Computed values

At the DFT (r2SCAN) level, Ge$_{\mathrm{Al}}$ in In$_5$Al (space group Fmmm) (1 in 4) (remark: doubtful: the cells may differ in a second way, such as a distortion that only some of them made, so their differences needn't come from the stated change) shows an average bond length at the dopant site (10 nearest neighbors) of 3.055 Å and an atomic volume change ΔΩ/Ω$_0$ of 0.501 %.
According to DFT (PBEsol), As$_{\mathrm{Sn}}$ (next to 6 Au, 2 In and 2 Pd) in PdAu$_4$InSn$_2$ (space group Pm) (1 in 8) (remark: doubtful: the result may have an error that comes from the set-up or the analysis) has an average bond length at the dopant site (10 nearest neighbors) of 2.927 Å.
At the DFT (r2SCAN) level, Zr$_{\mathrm{Ba}}$ in CaC2-type BaO$_2$ (1 in 16) (remark: doubtful: the cells may differ in a second way, such as a distortion that only some of them made, so their differences needn't come from the stated change) shows an average bond length at the dopant site (10 nearest neighbors) of 2.473 Å.
At the DFT (r2SCAN) level, Pt substituting for Cu (site 2 of 2) in MgCu2Zn10 (space group P-1) (1 in 4) shows an average bond length at the dopant site (10 nearest neighbors) of 2.607 Å and an atomic volume change ΔΩ/Ω$_0$ of 1.534 %.
At the DFT (r2SCAN) level, Au substituting for Ni in NiCuGa4 (space group Fmmm) (1 in 4) shows an average bond length at the dopant site (10 nearest neighbors) of 2.658 Å and an atomic volume change ΔΩ/Ω$_0$ of 3.689 %.
According to DFT (r2SCAN), Fe$_{\mathrm{Pt}}$ in orthorhombic PtSi (space group Pnma) (1 in 16) has an average bond length at the dopant site (10 nearest neighbors) of 2.574 Å and an atomic volume change ΔΩ/Ω$_0$ of -1.612 %.
According to DFT (r2SCAN), Ni substituting for Mn in CaMn4Al8 (space group I4/mmm) (25% Ni) (remark: doubtful: the cells may be in different spin or electronic states, so their differences needn't come from the stated change) has an average bond length at the dopant site (10 nearest neighbors) of 2.598 Å.
At the DFT (r2SCAN) level, Mn$_{\mathrm{Pd}}$ (site 3 of 4) in keithconnite (Pd$_{20}$Te$_7$) (1 in 20) (remark: doubtful: the result may have an error that comes from the set-up or the analysis) shows an average bond length at the dopant site (10 nearest neighbors) of 2.873 Å.
According to DFT (r2SCAN), Cd$_{\mathrm{Ag}}$ in φ-AgIn$_2$ (12.5% Cd) has an average bond length at the dopant site (10 nearest neighbors) of 3.004 Å and an atomic volume change ΔΩ/Ω$_0$ of 1.249 %.
At the DFT (PBEsol) level, In$_{\mathrm{Al}}$ in Pt$_3$Al (space group P4/mbm) (1 in 8) (remark: doubtful: the cells may differ in a second way, such as a distortion that only some of them made, so their differences needn't come from the stated change) shows an average bond length at the dopant site (10 nearest neighbors) of 2.786 Å.
At the DFT (r2SCAN) level, Si$_{\mathrm{Ga}}$ in La$_5$Ga$_2$ (space group C2/c) (1 in 8) shows an average bond length at the dopant site (10 nearest neighbors) of 3.274 Å and an atomic volume change ΔΩ/Ω$_0$ of -0.479 %.